Simulation summary

[N12] MgAu4In2 (I4/mmm): atomic volume = 20 Å3/atom
[HSE] Pr₂Zr₂O₅S₂ (I4/mmm), (001)-plane biaxial strain: +3%, cell clamped out of plane: computed VBM–CBM gap = 3.3 eV
[PBEsol+DMFT] RhCo₃N (Pm-3m): computed VBM–CBM gap = 0.0 eV
[r2SCAN+rVV10] MoV₃O₈ (P2/m): total magnetic moment per atom = 0.3 μ_B/atom
[PBEsol+DMFT] Ti₄SiC₂N₃ (R3m): largest long-lived d-shell local moment in the paramagnetic state = 0.204 μB, maximum equal-time d-shell moment = 1.511 μB, mass enhancement m*/m = 1.193
[r²SCAN] PtCo₃Al₄ (Im-3m): volumetric mass density = 8.095 g cm⁻³, avg. NN distance r_NN = 2.519 Å, lattice constant a = 5.817 Å, mean distance between the cobalt site and the 8 closest atoms = 2.519 Å
[HSE] RhPtNiGa (F-43m), (110)-plane biaxial strain: +2.25%, cell clamped out of plane: total magnetic moment per atom = 0.4 μ_B/atom
[MS0] CoCuO₄ (I4₁md), at 4 GPa (remark: doubtful: the run may have ended in a false, metastable or unconverged electronic or spin state): largest on-site spin moment = 0.675 μB
[vdW-DF-cx] TiMoS₂Te₂ (P-6m2): electronic density of states near the Fermi level (within about 0.2 eV) = 0.826 states/eV per atom
[r²SCAN] Ir₂Ni (C2/m): atomic volume = 13 Å3/atom
[r²SCAN] MgSn4Se5 (R-3m): atomic volume = 26 Å3/atom
[GGA-PBEsol] Al₇N₃Sb₂As₂ (P1): enthalpy of formation = -0.5 eV/atom
[r²SCAN] AsGa₃N₄ (Pmm2): volumetric mass density = 5.666 g cm⁻³, avg. NN distance r_NN = 1.967 Å, lattice constant a = 3.210 Å, lattice parameter b = 6.751 Å, lattice constant c = 4.599 Å, mean distance between the arsenic site and the 4 closest atoms = 2.161 Å
[HSE] GdAg₂In (Pm-3m): total magnetic moment per atom = 1.9 μ_B/atom
[HSE] La₄O₃ (I4/mmm), (001) biaxial strain, ε = -1%: electronic density of states near the Fermi level (within about 0.2 eV) = 0.432 states/eV per atom
[r²SCAN] TaCo₃ (R-3m): R(589 nm) = 59.69 %, refractive index at 589 nm = 5.363, k at 589 nm = 3.567, refractive index at 193 nm = 1.330, k at 193 nm = 2.549